With r²SCAN+rVV10, we obtain for nitromagnesite (Mg(NO₃)₂·6H₂O) a V_zz(N) of -0.39 ×10²¹ V/m², an EFG asymmetry parameter η at the N site of 0.26, a magnitude of C_Q(N) of 0.192 MHz, a highest nuclear quadrupole resonance frequency of nitrogen of 0.157 MHz, a V_zz(Mg) of -0.25 ×10²¹ V/m² and an EFG asymmetry parameter η at the Mg site of 0.52.
With r²SCAN+rVV10, we obtain for H₂ClI (space group Cm) a V_zz(I) of 91.8 ×10²¹ V/m², an EFG asymmetry parameter η at the I site of 0.19, a magnitude of C_Q(I) of 1528 MHz, a highest nuclear quadrupole resonance frequency of iodine of 455 MHz, a V_zz(Cl) of 28.5 ×10²¹ V/m² and an EFG asymmetry parameter η at the Cl site of 0.14.
With r2SCAN, we obtain for LiSrB3S6 (space group Cc) a V_zz(Li) of 0.052 ×10²¹ V/m², an EFG asymmetry parameter η at the Li site of 0.75, a magnitude of C_Q(Li) of 0.050 MHz, a highest nuclear quadrupole resonance frequency of lithium of 0.028 MHz, a V_zz(Sr) of -2.59 ×10²¹ V/m² and an EFG asymmetry parameter η at the Sr site of 0.69.
Calculations on Ta₂TiGe₂ (space group P4/mbm) with r2SCAN yield a V_zz(Ti) of -1.49 ×10²¹ V/m², an EFG asymmetry parameter η at the Ti site of 0.00, a magnitude of C_Q(Ti) of 8.88 MHz, a highest nuclear quadrupole resonance frequency of titanium of 1.90 MHz, a V_zz(Ta) of 4.27 ×10²¹ V/m² and an EFG asymmetry parameter η at the Ta site of 0.94.
With r2SCAN, we obtain for kasolite (PbUSiO₆·H₂O) a V_zz(Pb) of 28.0 ×10²¹ V/m², an EFG asymmetry parameter η at the Pb site of 0.87, a V_zz(U) of 79.1 ×10²¹ V/m², an EFG asymmetry parameter η at the U site of 0.58, a V_zz(Si) of 2.29 ×10²¹ V/m² and an EFG asymmetry parameter η at the Si site of 0.34.
With r2SCAN, we obtain for Ca2RuAuN (space group P4/mmm) a V_zz(Ca) of -3.82 ×10²¹ V/m², an EFG asymmetry parameter η at the Ca site of 0.69, a magnitude of C_Q(Ca) of 3.77 MHz, a highest nuclear quadrupole resonance frequency of calcium of 0.767 MHz, a V_zz(Ru) of -24.9 ×10²¹ V/m² and an EFG asymmetry parameter η at the Ru site of 0.00.
Calculations on CoMg₂Y₂ (space group C2/c) with r2SCAN yield a V_zz(Co) of -4.00 ×10²¹ V/m², an EFG asymmetry parameter η at the Co site of 0.69, a magnitude of C_Q(Co) of 40.6 MHz and a highest nuclear quadrupole resonance frequency of cobalt of 8.25 MHz.
Calculations on AgAs15 (space group P-1) with r²SCAN+rVV10 yield a V_zz(Ag) of -8.80 ×10²¹ V/m² and an EFG asymmetry parameter η at the Ag site of 0.45.
Calculations on CePb₂Rb₃S₆ (space group C2/m) with r²SCAN+rVV10 yield a V_zz(Pb) of 1.61 ×10²¹ V/m² and an EFG asymmetry parameter η at the Pb site of 0.51.
With r2SCAN, we obtain for ZrMgY₂N (space group P4/mmm) a V_zz(Y) of -10.9 ×10²¹ V/m², an EFG asymmetry parameter η at the Y site of 0.47, a V_zz(Mg) of -0.11 ×10²¹ V/m², an EFG asymmetry parameter η at the Mg site of 0.00, a magnitude of C_Q(Mg) of 0.529 MHz and a highest nuclear quadrupole resonance frequency of magnesium of 0.159 MHz.
With r2SCAN, we obtain for La3RhPdPtSn3 (space group P-6) a V_zz(Pd) of 19.8 ×10²¹ V/m², an EFG asymmetry parameter η at the Pd site of 0.00, a magnitude of C_Q(Pd) of 315 MHz, a highest nuclear quadrupole resonance frequency of palladium of 94.6 MHz, a V_zz(Sn) of 10.7 ×10²¹ V/m² and an EFG asymmetry parameter η at the Sn site of 0.97.
Calculations on PuMgAgCl₆ (space group P-31c) with r²SCAN+U yield a V_zz(Ag) of -0.37 ×10²¹ V/m², an EFG asymmetry parameter η at the Ag site of 0.60, a V_zz(Mg) of 0.026 ×10²¹ V/m², an EFG asymmetry parameter η at the Mg site of 0.81, a magnitude of C_Q(Mg) of 0.124 MHz and a highest nuclear quadrupole resonance frequency of magnesium of 0.034 MHz.
With r²SCAN+rVV10, we obtain for AcLa₂Cs₃S₆ (space group C2/m) a V_zz(La) of 6.03 ×10²¹ V/m², an EFG asymmetry parameter η at the La site of 0.01, a magnitude of C_Q(La) of 30.1 MHz, a highest nuclear quadrupole resonance frequency of lanthanum of 6.44 MHz, a V_zz(Ac) of 18.1 ×10²¹ V/m² and an EFG asymmetry parameter η at the Ac site of 0.02.
Calculations on NaSrCeF6 (space group P3) with r²SCAN+U yield a V_zz(Na) of 1.24 ×10²¹ V/m², an EFG asymmetry parameter η at the Na site of 0.00, a magnitude of C_Q(Na) of 3.13 MHz, a highest nuclear quadrupole resonance frequency of sodium of 1.57 MHz, a V_zz(Sr) of -0.94 ×10²¹ V/m² and an EFG asymmetry parameter η at the Sr site of 0.00.
Calculations on Rh₉Y₂B₆ (space group P6/mmm) with r2SCAN yield a V_zz(Y) of 8.34 ×10²¹ V/m² and an EFG asymmetry parameter η at the Y site of 0.00.
Calculations on TlFeF3 (space group Cmmm) with r²SCAN+U yield a V_zz(Tl) of -2.37 ×10²¹ V/m², an EFG asymmetry parameter η at the Tl site of 0.01, a V_zz(Fe) of 20.8 ×10²¹ V/m² and an EFG asymmetry parameter η at the Fe site of 0.06.
Calculations on Zn₄AuAg₃ (space group I4/mmm) with r2SCAN yield a V_zz(Zn) of -0.37 ×10²¹ V/m², an EFG asymmetry parameter η at the Zn site of 0.50, a magnitude of C_Q(Zn) of 1.10 MHz and a highest nuclear quadrupole resonance frequency of zinc of 0.316 MHz.
With r2SCAN, we obtain for AlCdLa₃S₇ (space group P6₃) a V_zz(Al) of -0.38 ×10²¹ V/m², an EFG asymmetry parameter η at the Al site of 0.00, a magnitude of C_Q(Al) of 1.35 MHz and a highest nuclear quadrupole resonance frequency of aluminum of 0.404 MHz.
Calculations on IrSr₃Rb₃O₈ (space group R-3m) with r2SCAN yield a V_zz(Rb) of -11.1 ×10²¹ V/m², an EFG asymmetry parameter η at the Rb site of 0.70, a magnitude of C_Q(Rb) of 35.8 MHz, a highest nuclear quadrupole resonance frequency of rubidium of 19.3 MHz, a V_zz(Sr) of 15.1 ×10²¹ V/m² and an EFG asymmetry parameter η at the Sr site of 0.71.
Calculations on AgBiSbS4 (space group Imma) with r²SCAN+rVV10 yield a V_zz(Ag) of 2.84 ×10²¹ V/m², an EFG asymmetry parameter η at the Ag site of 0.31, a V_zz(Bi) of 8.25 ×10²¹ V/m², an EFG asymmetry parameter η at the Bi site of 0.62, a magnitude of C_Q(Bi) of 84.2 MHz and a highest nuclear quadrupole resonance frequency of bismuth of 13.6 MHz.
With r2SCAN, we obtain for AlTiIr₂ (space group I4/mmm) a V_zz(Ti) of -0.30 ×10²¹ V/m², an EFG asymmetry parameter η at the Ti site of 0.00, a magnitude of C_Q(Ti) of 1.77 MHz, a highest nuclear quadrupole resonance frequency of titanium of 0.378 MHz, a V_zz(Al) of 0.24 ×10²¹ V/m² and an EFG asymmetry parameter η at the Al site of 0.00.
Calculations on AgFeSe₂O₈ (space group C2/m) with r²SCAN+U yield a V_zz(Ag) of -4.85 ×10²¹ V/m², an EFG asymmetry parameter η at the Ag site of 0.74, a V_zz(Fe) of -2.31 ×10²¹ V/m², an EFG asymmetry parameter η at the Fe site of 0.99, a V_zz(Se) of -5.91 ×10²¹ V/m² and an EFG asymmetry parameter η at the Se site of 0.28.
With r2SCAN, we obtain for In₆IrCa (space group P4/mmm) a V_zz(Ca) of 1.99 ×10²¹ V/m², an EFG asymmetry parameter η at the Ca site of 0.00, a magnitude of C_Q(Ca) of 1.96 MHz and a highest nuclear quadrupole resonance frequency of calcium of 0.420 MHz.
With r²SCAN+rVV10, we obtain for C₁₂H₉Br₂NO₂S (space group P-1) a V_zz(N) of -9.63 ×10²¹ V/m², an EFG asymmetry parameter η at the N site of 0.33, a magnitude of C_Q(N) of 4.76 MHz, a highest nuclear quadrupole resonance frequency of nitrogen of 3.96 MHz, a V_zz(S) of 5.25 ×10²¹ V/m² and an EFG asymmetry parameter η at the S site of 0.19.